Q: What does GGA-PBEsol give for intermetallic BaSrZnGa (space group R3m, No. 160)?
A: The formation energy is -0.28 eV/atom.

Task: estimate the WC result for PtGe (space group P213).
Answer: density of states within about 0.2 eV of the Fermi level 0.324 states/eV per atom

Q: What does GGA-PBEsol give for K2GeCl6 (space group I4/m) (+3% shear strain between [100] and [001])?
A: The lowest optical phonon at the zone centre (negative if imaginary) is 27.17 cm⁻¹, the mean electronic relative permittivity is 3.058 and the long-wavelength refractive index (mean over directions) is 1.749.

Task: estimate the GW (G₀W₀@r²SCAN) result for BSe (space group R-3m, No. 166) (-0.8% biaxial strain parallel to (0001)) (remark: doubtful: the cell may not be fully relaxed).
Answer: calculated band gap 2.94 eV

Q: What does LAK give for the aluminum telluride Al₂Te₅ (space group I4/m, No. 87) (lattice parameters set to In₂Te₅ values)?
A: The calculated band gap is 1.63 eV.

Task: estimate the HSE06 hybrid DFT result for intermetallic PtRh₂Zn (space group Cmmm, No. 65).
Answer: calculated band gap 0.00 eV

Q: What does N12 give for La₂AsTe (space group P4/mmm, No. 123)?
A: The formation energy is -1.48 eV/atom.

Q: What does BEEF-vdW give for D019 WIr3 (space group P63/mmc)?
A: The density of states within about 0.4 eV of the Fermi level is 0.614 states/eV per atom.